Simulation summary

nitrogen incorporated in place of oxygen in an amorphous oxide of In, Ga and Zn in the atomic ratio 1:1:2, site: O, original neighbors: Zn 1.93 Å, Zn 2.01 Å, In 2.08 Å, Zn 2.11 Å, Fermi level: CBM, reference states: ½N2 and ½O2
functional: HISS
remark: a learned potential made the glass; not checked against measurements, and a related check on crystals missed; a single hole may be bound too weakly; one site in one model
energy of formation for charge state 0: 4.79 eV

the reaction CH3NH2* → CH3* + NH2* on Si-terminated Mo3Si(110)
functional: optB88-vdW//rev-vdW-DF2
remark: not checked against measurements
surface reaction energy ΔE, each adsorbate in its own cell: -0.46 eV

gas-phase ion-pair formation e⁻ + NHiPr → iPr⁺ + NH⁻ + e⁻, parent molecule: isopropylaminyl radical
functional: PBE0-D3(BJ)//ωB97X-D3(BJ)
remark: not checked against measurements
thermochemical threshold E_th(0 K): 10.41 eV

Ge-alloyed polar Pca2₁ ZrO2 with Ge on 6.25% of cation sites, (001) layer under equibiaxial strain of +2%, one Zr30Ge2O64 special quasi-random cell, domain-wall-free switching through Pbcm with oxygen displaced across the cation layers
functional: DFT-LDA
remark: the same calculation in r2SCAN+rVV10 missed its lab check; real films switch at far lower fields
intrinsic switching field from the maximum slope of the energy path, forward: 17.5 MV/cm
homogeneous-switching coercive field from the path's steepest slope, backward: 17.8 MV/cm